DFT results

BaTiS$_{4}$(001) (C2/c, no. 15), 11.1 Å slab | HSE06 (remark: doubtful: it includes the strain energy of another functional's geometry) | surface energy σ: 0.2 J m⁻²
Ti4RuFe3 (P4/mmm), (110) surface, 6.3 Å film | r²SCAN+rVV10 (remark: doubtful) | surface energy σ: 2.8 J m⁻²
Ca$_{4}$Sb$_{2}$N(100) (I4/mmm, no. 139), 7.1 Å slab | PET-OMAD-S (machine-learned potential) | surface energy σ: 0.7 J m⁻²
FeCo$_{2}$Pt$_{5}$Ni$_{2}$(110) (P2/m, no. 10), 4.6 Å slab | PET-OMat-S (machine-learned potential) | surface energy σ: 2.0 J m⁻²
Co$_{3}$Si(100) (I4/mmm, no. 139), 5.3 Å slab | BLYP (remark: doubtful: it includes the strain energy of another functional's geometry) | surface energy σ: 1.8 J m⁻²
FeCo8 (I4/mmm), (100) surface, 7.4 Å film | PBEsol | surface energy σ: 3.0 J m⁻²
CuAl2Se3I (Cm), (010) surface, 9.7 Å film | r²SCAN | surface energy σ: 0.5 J m⁻²
Ag$_{2}$H$_{2}$F$_{5}$(010) (Immm, no. 71), 9.6 Å slab | HSE06 (remark: doubtful: it includes the strain energy of another functional's geometry) | surface energy σ: 0.1 J m⁻²